DFT results

ωB97M-V/C-PCM//B3LYP-D4 predicts that water-induced Ge–Ge bond scission in the Ge(GeH<sub>3</sub>)<sub>3</sub>-GeH<sub>3</sub> cluster model of germanium in aqueous solution (direct mechanism in pure water, no adduct, 3 extra explicit H2O) (remark: this method missed its lab check; no saddle was found, so a constrained structure stands in for it) has a Gibbs free energy of TS1 (Ge–O formation, Ge–Ge cleavage and H transfer) relative to the separated reactants at 25 °C of 217.4 kJ/mol.
LC-ωPBE-D3(BJ)/SMD//B3LYP-D4 gives the aqueous oxidation of the Si-Si bond of SiH2(OH)-SiH2OH (a cluster model of silicon) by H2O2 (3 further explicit waters, etchant at 1 mol/L, multistep oxidation) (remark: this method missed its lab check; in ωB97M-V/SMD it lies below a neighboring minimum, so is no barrier from that side) a first transition-state Gibbs energy referenced to infinitely separated reactants (silicon–oxygen bond formation and 3 hydrogen transfers, 25 °C) of 80.8 kJ/mol and a free energy of the second transition state (2 hydrogen transfers) with respect to the isolated reactants at 25 °C of 81.1 kJ/mol.
ωB97M-V/SMD//B3LYP-D4 gives F⁻-induced Si–O bond scission in the SiO<sub>2</sub> model cluster SiF<sub>3</sub>-OSi(OH)<sub>3</sub> in water (plus 3 explicit H2O, etchant conc. 1 M, proceeding associatively) (remark: this method missed its lab check; no saddle was found, so a constrained structure stands in for it; in ωB97M-V/SMD it lies below a neighboring minimum, so is no barrier from that side) a Gibbs free energy of the first transition state (Si-F bond formation) relative to the separated reactants at 25 °C of 9.0 kJ/mol.
PBE0-D3(BJ)/SMD//B3LYP-D4 predicts that the aqueous oxidation of the Ge-Si bond of GeH2(SiH3)-SiH3 (a cluster model of SiGe) by HO2⁻ (2 further explicit waters, etchant at 1 mol/L, multistep oxidation) (remark: this method missed its lab check; the vibrations don't confirm a saddle) has a Gibbs free energy of the first transition state (Si-O bond formation) relative to the separated reactants at 25 °C of 35.5 kJ/mol.
PBE0-D3(BJ)/SMD//B3LYP-D4 predicts that water-induced Si–F bond scission in the SiH(SiH<sub>3</sub>)<sub>2</sub>–F cluster model of post-halogen-etch Si in aqueous media (extra explicit H2O: 3, medium: pure water, mechanism: associative) (remark: this method missed its lab check; in ωB97M-V/SMD it lies below a neighboring minimum, so is no barrier from that side) has a first transition-state Gibbs energy referenced to infinitely separated reactants (silicon–oxygen bond formation and 2 hydrogen transfers, 25 °C) of 59.1 kJ/mol and a G<sub>rel</sub> of the second TS (Si–F bond rupture with 2 H transfers, 25 °C, isolated reactants = 0) of 64.2 kJ/mol.
ωB97M-V/SMD//B3LYP-D4 gives the cleavage of the Si–O bond by aqueous OH⁻ in the SiF<sub>3</sub>-OSi(OH)<sub>2</sub>F cluster model of SiO<sub>2</sub> (plus 3 explicit H2O, etchant conc. 1 M, proceeding associatively) (remark: this method missed its lab check; the vibrations don't confirm a saddle) a Gibbs free energy of the first transition state (Si-O bond formation) relative to the separated reactants at 25 °C of -28.6 kJ/mol.
LC-ωPBE-D3(BJ)/SMD//B3LYP-D4 predicts that hydrolytic Si–O bond scission by water alone in aqueous Si(OH)<sub>3</sub>-OTi(OH)<sub>3</sub> (a molecular model of titanium silicate) (extra explicit H2O: 3, medium: pure water, mechanism: associative) (remark: this method missed its lab check; in ωB97M-V/SMD it lies below a neighboring minimum, so is no barrier from that side; includes the metal's uptake of water; the metal may hold too few waters; forms with a further bridge, which can be much lower, were left out) has an activation free energy ΔG‡ from the isolated reactants to TS1 at 25 °C (H transfer with formation of the Si-O bond) of 58.5 kJ/mol and a ΔG(isolated reactants → transition state 2) for cleavage of the Si–O bond at 25 °C of 68.1 kJ/mol.
LC-ωPBE-D3(BJ)/SMD//B3LYP-D4 gives the aqueous cleavage of the Si-O bond of Si(C2H5)(OH)2-OSiH3 (a cluster model of a low-k film or a silane's monolayer) by HF (plus 3 explicit H2O, etchant conc. 1 M, proceeding associatively) (remark: this method missed its lab check; in ωB97M-V/SMD it lies below a neighboring minimum, so is no barrier from that side) an activation free energy ΔG‡ from the isolated reactants to TS1 at 25 °C (H transfer with formation of the Si-F bond) of 68.0 kJ/mol, a ΔG(separated reactants → TS2) at 25 °C (H transfer) of 52.3 kJ/mol and a G(TS3, Si-O breaking) − ΣG(isolated reactants) at 25 °C of 52.3 kJ/mol.
PBE0-D3(BJ)/SMD//B3LYP-D4 predicts that the aqueous cleavage of the B-F bond of [B(OH)F2-F]⁻ by water (3 further explicit waters, in pure water, dissociative path) (remark: this method missed its lab check; no saddle was found, so a constrained structure stands in for it) has a Gibbs energy of the first transition state relative to the separated reactants (B-F breaks, 25 °C) of 87.9 kJ/mol.
LC-ωPBE-D3(BJ)/SMD//B3LYP-D4 predicts that the aqueous oxidation of the In-P bond of InCl2(H2O)-PH2 (a cluster model of InP) by Br2 (3 further explicit waters, etchant at 1 mol/L, multistep oxidation) (remark: this method missed its lab check; no saddle was found, so a constrained structure stands in for it; includes the metal's uptake of water; the metal may hold too few waters) has a Gibbs energy of the first transition state relative to the separated reactants (P-Br forms and Br-Br breaks, 25 °C) of 17.4 kJ/mol.
ωB97M-V/SMD//B3LYP-D4 gives the wet chemical oxidation of the Si-Si bond of Si(SiH<sub>3</sub>)(OH)<sub>2</sub>-SiH<sub>3</sub> (Si cluster model) with aqueous H<sub>2</sub>O<sub>2</sub> (with 3 extra water molecules treated explicitly, 1 mol L⁻¹ etchant, oxidation via a multistep mechanism) (remark: this method missed its lab check; in ωB97M-V/SMD it lies below a neighboring minimum, so is no barrier from that side) an activation free energy ΔG‡ from the isolated reactants to TS1 at 25 °C (H transfer with formation of the Si-O bond) of 68.0 kJ/mol.
ωB97M-V/C-PCM//B3LYP-D4 predicts that the wet chemical oxidation of the Si-Si bond of Si(SiH<sub>3</sub>)(OH)F-SiH<sub>3</sub> (Si cluster model) with aqueous H<sub>2</sub>O<sub>2</sub> (with 3 extra water molecules treated explicitly, 1 mol L⁻¹ etchant, oxidation via a multistep mechanism) (remark: this method missed its lab check; in ωB97M-V/SMD it lies below a neighboring minimum, so is no barrier from that side) has an activation free energy ΔG‡ from the isolated reactants to TS1 at 25 °C (H transfer with formation of the Si-O bond) of 38.5 kJ/mol.
ωB97M-V/SMD//B3LYP-D4 predicts that Si–O hydrolysis of Si(OH)<sub>3</sub>-OPO(OH)<sub>2</sub> (PSG cluster model) in pure water (extra explicit H2O: 3, medium: pure water, mechanism: associative) (remark: this method missed its lab check; in ωB97M-V/SMD it lies below a neighboring minimum, so is no barrier from that side) has a Gibbs free energy of the first transition state (Si-O bond formation) relative to the separated reactants at 25 °C of 10.6 kJ/mol.
ωB97M-V/C-PCM//B3LYP-D4 gives the aqueous cleavage of the B-O bond of B(OH)F-OSi(OH)3 (a cluster model of borosilicate glass) by H3PO4 (3 further explicit waters, etchant at 1 mol/L, associative path) (remark: this method missed its lab check; in ωB97M-V/SMD it lies below a neighboring minimum, so is no barrier from that side) a first transition-state Gibbs energy referenced to infinitely separated reactants (boron–oxygen bond formation and 2 hydrogen transfers, 25 °C) of 21.7 kJ/mol.
r²SCAN-D4/SMD//B3LYP-D4 predicts that the reaction of HF with the SiF<sub>2</sub>O(SiH<sub>2</sub>O) ring (a cluster representing strained SiO<sub>2</sub>) in water that breaks the Si–O bond of SiF<sub>2</sub>-O (plus 3 explicit H2O, etchant conc. 1 M, proceeding associatively) (remark: this method missed its lab check; no saddle was found, so a constrained structure stands in for it) has a first transition-state Gibbs energy referenced to infinitely separated reactants (silicon–oxygen bond formation and 2 hydrogen transfers, 25 °C) of 30.5 kJ/mol.
r²SCAN-D4/SMD//B3LYP-D4 gives the aqueous-phase oxidation of Si(GeH<sub>3</sub>)(OH)<sub>2</sub>-GeH<sub>3</sub> (a cluster representing SiGe) at the Si-Ge bond by the ClO⁻ ion (with 3 extra water molecules treated explicitly, 1 mol L⁻¹ etchant, oxidation via a multistep mechanism) (remark: this method missed its lab check; the vibrations don't confirm a saddle) a Gibbs free energy of the first transition state (Si-O bond formation) relative to the separated reactants at 25 °C of 37.3 kJ/mol.
LC-ωPBE-D3(BJ)/SMD//B3LYP-D4 gives the oxidation of the Si–H bond in the silicon cluster model Si(SiH<sub>3</sub>)(OH)<sub>2</sub>–H by aqueous H<sub>2</sub>O<sub>2</sub> (with 3 extra water molecules treated explicitly, 1 mol L⁻¹ etchant, oxidation via a multistep mechanism) (remark: this method missed its lab check; in ωB97M-V/SMD it lies below a neighboring minimum, so is no barrier from that side) an activation free energy ΔG‡ from the isolated reactants to TS1 at 25 °C (H transfer with formation of the Si-O bond) of 68.4 kJ/mol.
ωB97M-V/C-PCM//B3LYP-D4 gives the SiH(OSiH<sub>3</sub>)<sub>2</sub>–OSiH<sub>3</sub> + F⁻ reaction in water (Si–O cleavage, cluster model of HSQ) (plus 3 explicit H2O, etchant conc. 1 M, proceeding associatively) (remark: this method missed its lab check; in ωB97M-V/SMD it lies below a neighboring minimum, so is no barrier from that side) a Gibbs free energy of the first transition state (Si-F bond formation) relative to the separated reactants at 25 °C of 35.8 kJ/mol.
r²SCAN-D4/SMD//B3LYP-D4 predicts that the Si-Si cleavage reaction between F⁻(aq) and the Si(OH)F<sub>2</sub>-SiH<sub>3</sub> cluster model of silicon (plus 3 explicit H2O, etchant conc. 1 M, proceeding associatively) (remark: this method missed its lab check; in ωB97M-V/SMD it lies below a neighboring minimum, so is no barrier from that side) has a Gibbs free energy of the first transition state (Si-F bond formation) relative to the separated reactants at 25 °C of 8.3 kJ/mol.
ωB97M-V/C-PCM//B3LYP-D4 gives the aqueous oxidation of the Si-Si bond of SiH2-Si on an edge of a ten-atom cage cut from silicon and capped with H, as on a (100) face (a cluster model of silicon) by H2O2 (3 further explicit waters, etchant at 1 mol/L, multistep oxidation) (remark: this method missed its lab check; in ωB97M-V/SMD it lies below a neighboring minimum, so is no barrier from that side) a first transition-state Gibbs energy referenced to infinitely separated reactants (silicon–oxygen bond formation and 2 hydrogen transfers, 25 °C) of 113.4 kJ/mol.
DLPNO-CCSD(T)/CBS//B3LYP-D4 plus ωB97M-V/SMD solvation predicts that the Si-Si cleavage reaction between F⁻(aq) and the Si(SiH<sub>3</sub>)(OH)F-SiH<sub>3</sub> cluster model of silicon (plus 3 explicit H2O, etchant conc. 1 M, proceeding associatively) (remark: this method missed its lab check; in ωB97M-V/SMD it lies below a neighboring minimum, so is no barrier from that side) has a Gibbs free energy of the first transition state (Si-F bond formation) relative to the separated reactants at 25 °C of 14.8 kJ/mol.
ωB97M-V/SMD//B3LYP-D4 predicts that the wet-etch step in which HCl in water breaks the In-N bond of the InN cluster model In(OH)<sub>2</sub>(H<sub>2</sub>O)-NHIn(OH)<sub>2</sub>(H<sub>2</sub>O) (3 additional explicit water molecules, 1 M preassociated etchant, incoming ligand binds to the metal first) (remark: this method missed its lab check; no saddle was found, so a constrained structure stands in for it; includes the metal's uptake of water; the metal may hold too few waters; forms with a further bridge, which can be much lower, were left out) has a Gibbs free energy of the first transition state (In-Cl bond formation) relative to the separated reactants at 25 °C of -61.7 kJ/mol.
ωB97M-V/C-PCM//B3LYP-D4 predicts that Si–N bond rupture upon H<sub>3</sub>PO<sub>4</sub> attack on the silicon nitride model compound Si(NH<sub>2</sub>)F<sub>2</sub>-NHSiH<sub>3</sub> in aqueous media (plus 3 explicit H2O, etchant conc. 1 M, proceeding associatively) (remark: this method missed its lab check; the vibrations don't confirm a saddle) has a Gibbs free energy of the first transition state (Si-O bond formation) relative to the separated reactants at 25 °C of 36.6 kJ/mol.
ωB97M-V/SMD//B3LYP-D4 predicts that oxidation by aqueous HO<sub>2</sub>⁻ of the Ge–Ge bond in germanium modeled as a Ge(GeH<sub>3</sub>)F<sub>2</sub>–GeH<sub>3</sub> cluster (with 3 extra water molecules treated explicitly, 1 mol L⁻¹ etchant, oxidation via a multistep mechanism) (remark: this method missed its lab check; no saddle was found, so a constrained structure stands in for it) has a Gibbs free energy of the first transition state (Ge-O bond formation) relative to the separated reactants at 25 °C of 17.9 kJ/mol.
LC-ωPBE-D3(BJ)/SMD//B3LYP-D4 predicts that aqueous Ga-O scission with H<sub>2</sub>O<sub>2</sub> as the etching species (no O-O cleavage, Ga(OH)<sub>2</sub>(H<sub>2</sub>O)-OGa(OH)<sub>2</sub>(H<sub>2</sub>O) cluster for Ga<sub>2</sub>O<sub>3</sub>) (3 added explicit waters, c(etchant) = 1 mol/L, via initial addition of the new group to the metal) (remark: this method missed its lab check; in ωB97M-V/SMD it lies below a neighboring minimum, so is no barrier from that side; includes the metal's uptake of water; the metal may hold too few waters; forms with a further bridge, which can be much lower, were left out) has a Gibbs free energy of the first transition state (Ga-O bond formation) relative to the separated reactants at 25 °C of 21.6 kJ/mol and a free energy of the second transition state (2 hydrogen transfers) with respect to the isolated reactants at 25 °C of 16.5 kJ/mol.
LC-ωPBE-D3(BJ)/SMD//B3LYP-D4 predicts that the aqueous oxidation of the Si-Si bond of Si(SiH3)F2-SiH3 (a cluster model of silicon) by H2O2 with H3O⁺ (3 additional explicit water molecules, 1 M preassociated etchant, stepwise oxidation) (remark: this method missed its lab check; in ωB97M-V/SMD it lies below a neighboring minimum, so is no barrier from that side) has an activation free energy ΔG‡ from the isolated reactants to TS1 at 25 °C (H transfer with formation of the Si-O bond) of 46.1 kJ/mol.
r²SCAN-D4/SMD//B3LYP-D4 gives the HF-aided reaction of liquid water with Si(SiH<sub>3</sub>)<sub>3</sub>-Br (a cluster model of silicon after a halogen etch) that breaks the Si-Br bond (plus 3 explicit H2O, etchant conc. 1 M, proceeding associatively) (remark: this method missed its lab check; no saddle was found, so a constrained structure stands in for it) a Gibbs free energy of the first transition state (Si-O bond formation) relative to the separated reactants at 25 °C of 43.7 kJ/mol.
ωB97M-V/SMD//B3LYP-D4 gives the aqueous oxidation of the Si-Si bond of Si(SiH3)(OH)2-SiH3 (a cluster model of silicon) by H2O2 with F⁻ (3 additional explicit water molecules, 1 M preassociated etchant, stepwise oxidation) (remark: this method missed its lab check; in ωB97M-V/SMD it lies below a neighboring minimum, so is no barrier from that side) an activation free energy ΔG‡ from the isolated reactants to TS1 at 25 °C (H transfer with formation of the Si-O bond) of 49.4 kJ/mol.
ωB97M-V/SMD//B3LYP-D4 gives the aqueous cleavage of the Si-N bond of Si(NH2)3-NH2 (a cluster model of silicon nitride) by water (helped by NH3) (3 further explicit waters, etchant at 1 mol/L, associative path) (remark: this method missed its lab check; in ωB97M-V/SMD it lies below a neighboring minimum, so is no barrier from that side) an activation free energy ΔG‡ from the isolated reactants to TS1 at 25 °C (H transfer with formation of the Si-O bond) of 67.3 kJ/mol and a ΔG(separated reactants → TS2) at 25 °C (H transfer) of 68.8 kJ/mol.
PBE0-D3(BJ)/SMD//B3LYP-D4 predicts that Ge-H bond scission by HF in Ge(GeH<sub>3</sub>)<sub>2</sub>F-H (a Ge model cluster) in water (plus 3 explicit H2O, etchant conc. 1 M, proceeding associatively) (remark: this method missed its lab check; in ωB97M-V/SMD it lies below a neighboring minimum, so is no barrier from that side) has a first transition-state Gibbs energy referenced to infinitely separated reactants (germanium–fluorine bond formation and 2 hydrogen transfers, 25 °C) of 42.6 kJ/mol.
ωB97M-V/SMD//B3LYP-D4 predicts that the aqueous cleavage of the Ge-O bond of GeF3-OSiH3 (a cluster model of SiGe's oxide) by HF2⁻ (3 further explicit waters, etchant at 1 mol/L, associative path) (remark: this method missed its lab check; no saddle was found, so a constrained structure stands in for it; in ωB97M-V/SMD it lies below a neighboring minimum, so is no barrier from that side) has a Gibbs free energy of the first transition state (Ge-F bond formation) relative to the separated reactants at 25 °C of 27.5 kJ/mol.
r²SCAN-D4/SMD//B3LYP-D4 predicts that the cleavage of the Ge–Si bond by aqueous HF<sub>2</sub>⁻ in the GeHF<sub>2</sub>-SiH<sub>3</sub> cluster model of SiGe (plus 3 explicit H2O, etchant conc. 1 M, proceeding associatively) (remark: this method missed its lab check; no saddle was found, so a constrained structure stands in for it) has an activation free energy ΔG‡ from the isolated reactants to TS1 at 25 °C (H transfer with formation of the Ge-F bond) of 28.2 kJ/mol.